Simulation summary

Within r²SCAN, an O atom (bonded to 3 In and 1 Ga; to 2 In and 1 Ga without the defect; 3.90 Å from the defect) at an O vacancy (charge 0; the missing O was bonded to 3 In; nearest metals In at 1.9 Å, In at 2.1 Å, In at 2.4 Å, Ga at 3.3 Å and Ga at 3.6 Å) in amorphous InGaZnO4 of low density (4.75 g/cm³) (remark: such values missed their lab check; a learned potential made the glass) is found to have a ¹⁷O quadrupole coupling C_Q (eQV_zz/h) of 3.26 MHz and a ηQ of 0.47.